compound, method, remark, result
Pmmn CuTe(001)/I41/amd HfSiO4(100) interface, r²SCAN+rVV10, -, shortest distance across 3.27 Å; interface dipole -0.14 eV
Zn0.4375Cd0.5625Se0.625Te0.375/ZnTe heterojunction on a (001) ZnTe substrate, HSE06 + SOC, -, electron barrier from the first layer into the second 0.977 eV; hole barrier from the first layer into the second -0.366 eV; theoretical first layer's gap 1.378 eV; theoretical second layer's gap 1.989 eV
NaTaO3/La0.5Bi0.5Al0.25Sc0.75O3 heterojunction on a (001) SrTiO3 substrate, a dielectric-dependent hybrid + SOC, this method failed a lab check: barrier for electrons, electron barrier from the first layer into the second 0.206 eV
C2/c Ba2ZnO3(001)/F-43m AlP(110) interface, r²SCAN+rVV10, -, work of separation 1.73 J/m²; shortest distance across 1.77 Å; interface dipole -2.25 eV
R-3m SrZrN2(10-14) grown on Fd-3m Gd2Sn2O7(110), r²SCAN+rVV10 with HSE06 band edges, 4f levels left out, valence offset (film less substrate) 2.28 eV; conduction offset (film less substrate) -1.13 eV
P63/mmc InGaO3(10-12)/Pmn21 Ag3PS4(100) interface, r²SCAN+rVV10, -, work of separation 0.80 J/m²; shortest distance across 2.08 Å; interface dipole 0.73 eV
Ga0.6Lu0.4O1.5/4H-SiC interface, r2SCAN meta-GGA, a learned potential made the glass, insulator density 6.918 g/cm³; insulator's optical permittivity 3.528
W(110) on PbF2(110), r²SCAN+rVV10, -, spacing 2.06 Å
P63/mmc Ti2AlN(0001)/P6/mmm SrAg5(0001) interface, r²SCAN+rVV10, -, work of separation 3.23 J/m²; shortest distance across 2.84 Å; contact potential 0.79 eV
I4/mcm W5Si3(110)/P42/mnm TiO2(100) interface, r²SCAN+rVV10, -, shortest distance across 1.95 Å; interface dipole -0.80 eV
"Si(100)/NiSi interface, with interfacial Te", r2SCAN meta-GGA, -, interface energy 1.44 J/m²
I4/mmm WSi2(110)/P-3m1 SrMg2As2(0001) interface, r²SCAN+rVV10 with HSE06 band edges, this method failed a lab check: a barrier's change between two metals on one substrate, electron barrier 0.41 eV; hole barrier 1.44 eV
Al0.1875Ga0.8125As/Al0.375Ga0.625As0.125P0.875 on GaAs(001), HSE06 + SOC, -, electron barrier from the first layer into the second -0.130 eV; hole barrier from the first layer into the second 0.353 eV; theoretical first layer's gap 1.534 eV; theoretical second layer's gap 1.758 eV
P21/c MoO2(010)/Pna21 BeSiN2(100) interface, r²SCAN+rVV10 with HSE06 band edges, this method failed a lab check: a barrier's change between two metals on one substrate, electron barrier 4.78 eV; hole barrier 1.73 eV
Im-3m Cr(110)/Ia-3 In2O3(110) interface, r²SCAN+rVV10, this method failed a lab check: work of separation, work of separation 3.20 J/m²
F-43m GaP(110) grown on I-42d ZnSnP2(110), r²SCAN+rVV10 with HSE06 band edges, not checked against measurements, valence offset (film less substrate) -0.17 eV; conduction offset (film less substrate) 0.33 eV